1. diamond cubic Si in Fd-3m, Zn on Si's site next to interstitial Cr, charge +1, spin 3/2, about C3v symmetry, nucleus: Si with 4 Si at 2.35 to 2.37 Å, 6.03 Å from the atom with the most spin, mean of 6 alike: HSE06 (remark: may be spin-contaminated) Voronoi atomic spin population ρ -0.019 electrons, s contribution to the site's PAW-sphere spin magnetisation -0.001 electrons, p-orbital spin population in the atom's PAW sphere -0.008 electrons, integrated d spin density inside the atomic PAW sphere -0.001 electrons
2. bixbyite In2O3 in Ia-3, F–Mo defect pair (F(i)–Mo(In)), charge 0, spin 1, on the In site with 6 O at a mean 2.19 Å, about C1 symmetry, nucleus: Mo with 6 O at 1.96 to 2.17 Å and 1 F at 2.07 Å, part of the defect and with the most spin: DD-PBE0 on HSE06 geometries Voronoi atomic spin population ρ 1.647 electrons
3. wurtzite AlN in P6_3mc, vacancy–Y defect pair (VN–YAl), charge +2, spin 1/2, about Cs symmetry, nucleus: Y with 4 N at 2.14 to 2.83 Å, part of the defect, 3.16 Å from the atom with the most spin: DD-PBE0 on HSE06 geometries Voronoi atomic spin population ρ 0.205 electrons
4. hexagonal La2O3, Ge–Ge defect pair (GeLa–GeLa), charge +1, spin 1/2, about C1 symmetry, nucleus: La with 7 O at 2.31 to 3.03 Å, 4.89 Å from the atom with the most spin: DD-PBE0 on HSE06 geometries (remark: this charge is never the stable one) Voronoi atomic spin population ρ 0.004 electrons